{"formula": "trigonal MgKHF2", "sg": "No. 164", "xc": "r2SCAN+rVV10", "magnetic moment [μB/atom]": 0.0}